PBEsol gives Ni at the symmetric Σ5 (210)[001] tilt GB in Mo (bcc) (solute coverage 1.13 atoms/nm²) (remark: the same calculation in r2SCAN missed its lab check) a segregation energy from its most stable site in bulk Mo (negative if bound) (most stable site) of -1.49 eV.